Calculated properties

Compound, System, Theory, Remark, Activation volume for migration (positive when the barrier increases with pressure) [Å³], "dE_m/dε for in-plane biaxial strain, (001) plane (ε > 0 in tension) [meV/%]", Strain coefficient of the migration energy under uniaxial tension along [100] [meV/%]
C54 titanium disilicide, "Ti-vacancy-assisted migration of Ti-site Ru, path: the lowest for long-range travel along one line", GGA-PBEsol, a rival form or path lies close; not checked against measurements, 8.6, -127, -61